Computed values

When Cs$_3$VF$_6$ (P2$_1$/c) is calculated with r2SCAN+U, the energy separation to the next valence band of the same spin is 0.00 eV.
We ran r2SCAN+U on MnVCl$_4$ (Imma) and found that its energy separation to the next valence band of the same spin is 0.00 eV.
We ran r2SCAN+rVV10 on K3Mn2PaSe6 (C2/m) and found that its energy separation to the next valence band of the same spin is 0.01 eV.
When Na2SrV3O9 (P21/c) is calculated with r2SCAN+U, the energy separation to the next valence band of the same spin is 0.00 eV.
We ran r2SCAN+U on Cr2(SO4)3 (P21/c) and found that its energy separation to the next valence band of the same spin is 0.00 eV.
When CsRbPaBr$_6$ (P$\bar{3}$1c) is calculated with r2SCAN+rVV10, the energy separation to the next valence band of the same spin is 0.00 eV and the E$_{VBM}$ − E$_{VBM}$(opposite spin) is 2.25 eV.
We ran r2SCAN+rVV10 on GdInSe$_2$ (R$\bar{3}$m) and found that its energy separation to the next valence band of the same spin is 1.51 eV.
When Ba$_2$NpHfO$_6$ (C2/m) is calculated with r2SCAN, the energy separation to the next valence band of the same spin is 0.00 eV.
When HgMoCl$_6$ (P$\bar{1}$) is calculated with r2SCAN+U+rVV10, the energy separation to the next valence band of the same spin is 0.21 eV.
We ran r2SCAN+U on Mg$_{14}$FeAlO$_{16}$ (Pmmm) and found that its energy separation to the next valence band of the same spin is 0.17 eV.
We ran r2SCAN on La$_2$MnZrS$_6$ (P2$_1$/c) and found that its energy separation to the next valence band of the same spin is 0.06 eV.
We ran r2SCAN+U on Ac$_2$MnIrO$_8$ (P$\bar{1}$) and found that its energy separation to the next valence band of the same spin is 0.14 eV.